crystal & symmetry & system & method & remark & result \\
\hline
V$_{2}$In$_{2}$Tl$_{2}$O$_{7}$ & P$\bar{3}$m1 & - & r2SCAN meta-GGA & - & largest spin moment on one atom 0.000 μB \\
Sn$_{2}$TiS$_{3}$Se$_{3}$ & P3m1 & -0.8% strain applied along the [1$\bar{1}$00] axis & PBE+D3(BJ) & doubtful: the cells may differ in a second way, such as a distortion that only some of them made, so their differences needn't come from the stated change & energy relative to the unstrained cell 0.381 meV/atom \\
In$_{2}$NP & P3m1 & - & DFT (PBEsol) & - & volume 20.1 Å³ per atom \\
TaHfC$_{2}$ & R3m & - & rVV10 & doubtful: it includes the strain energy of another functional's geometry & formation energy -0.28 eV per atom \\
NbWCo6 & P-6m2 & no spin & DFT (PBEsol) & - & calculated band gap 0.00 eV \\
Cd$_{2}$PCl & P3m1 & - & PET-OMat-S (machine-learned potential) & - & elastic constant C44 5.61 GPa; Poisson's ratio (Hill average) 0.320; longitudinal speed of sound in a polycrystal 3.046 km/s; transverse speed of sound in a polycrystal 1.566 km/s; elastic Debye temperature 169.1 K \\
monoclinic ZrLi$_{2}$O$_{3}$ & - & under biaxial strain of +1% in the (001) plane & MACE-MPA-0 (machine-learned potential) & - & volume 10.6 Å³ per atom \\
Cu$_{2}$SrAs$_{2}$ & P$\bar{3}$m1 & - & WC & - & density of states within about 0.2 eV of the Fermi level 0.666 states/eV per atom \\
RuVSi & F$\bar{4}$3m & using the VNiSi cell parameters & DFT (PBE) & - & density of states within about 0.2 eV of the Fermi level 1.369 states/eV per atom; mean Fermi velocity 2.505 10⁵ m/s \\
Mg$_{3}$PAs & Pmm2 & under biaxial strain of -1.5% in the (010) plane & HSEsol & - & calculated band gap 1.70 eV \\
Al$_{2}$MnVB$_{2}$ & Amm2 & under biaxial strain of +2% in the (001) plane & DFT (PBEsol) & - & lattice constant a 3.017 Å; lattice constant b 3.085 Å; lattice constant c 13.57 Å; density 4.773 g/cm³; mean distance to the nearest neighbour 2.043 Å; shortest distance from B to its first shell of neighbours 1.739 Å \\
MoNi3 & Pmmn & - & r2SCAN meta-GGA & - & density of states within about 0.2 eV of the Fermi level 0.730 states/eV per atom \\